Computed values

Formula	Space group	System	experiment	Method	Remark	Result
Mn (elemental manganese)	Im-3m	-	Mn (α-Mn, I-43m): ordered moment 1.78 μB (for Mn, second of four inequivalent Mn sites)	r2SCAN	not the ground state	DOS within ~0.2 eV of EF 1.875 states/eV per atom; average band velocity magnitude at EF 2.402 10⁵ m/s; spin polarisation in the vicinity of the Fermi level 78.60 %; largest local magnetic moment (spin contribution) 1.175 μB
zirconium tantalum niobium nitride ZrTaNb2N4	P-6m2	-3% uniaxial strain along [0001]	-	PBEsol	-	DOS within ~0.2 eV of EF 0.251 states/eV per atom; elastic strain energy 18.71 meV per atom; uniaxial tensile stress (negative in compression) -17.76 GPa
manganese cadmium telluride MnCdTe2	P-3m1	-	-	RPBE	-	DOS within ~0.2 eV of EF 0.130 states/eV per atom; spin polarisation in the vicinity of the Fermi level 50.67 %; largest local magnetic moment (spin contribution) 4.592 μB
WNbS2Te2	-	free-standing 2D crystal, -0.5% biaxial strain in its plane	-	PBEsol	-	DOS within ~0.2 eV of EF 0.798 states/eV per atom
AgCu5Sn2 intermetallic	Amm2	-	-	RPBE	-	DOS within ~0.2 eV of EF 0.269 states/eV per atom
niobium chromium molybdenum phosphide NbCr2MoP4	Pm	at 6 GPa	-	LAK	-	DOS within ~0.2 eV of EF 0.508 states/eV per atom; spin polarisation in the vicinity of the Fermi level 11.79 %; largest local magnetic moment (spin contribution) 2.955 μB
Cr3Si-type triniobium aluminide	-	-	-	PBEsol	doubtful: the average over energy may be far from the value at the Fermi level itself, and can even change the other way	DOS within ~0.2 eV of EF 1.595 states/eV per atom
SnGeS2TeSe	-	free-standing 2D crystal, +2% uniaxial strain in its plane, at right angles to a shortest lattice vector	-	PBE+rVV10L	doubtful	DOS within ~0.2 eV of EF 0.250 states/eV per atom
CaNi5 intermetallic	P6/mmm	-	-	PBE	-	DOS within ~0.2 eV of EF 1.182 states/eV per atom; spin polarisation in the vicinity of the Fermi level -41.26 %; largest local magnetic moment (spin contribution) 0.477 μB
InBSb2	R3m	at 3 GPa	-	AM05	-	DOS within ~0.2 eV of EF 0.255 states/eV per atom; average band velocity magnitude at EF 5.233 10⁵ m/s
barium nickel sulfide BaNiS2	P4/nmm	-1% uniaxial strain along [001]	-	PBEsol	-	DOS within ~0.2 eV of EF 0.502 states/eV per atom
MgSiAs2 (magnesium silicon arsenide)	R-3m	+3% biaxial strain in the (0001) plane, other dimensions held	-	rSCAN	-	DOS within ~0.2 eV of EF 0.453 states/eV per atom; average band velocity magnitude at EF 5.657 10⁵ m/s; elastic strain energy 19.87 meV per atom; mean in-plane stress σ∥ (positive = tensile) 5.205 GPa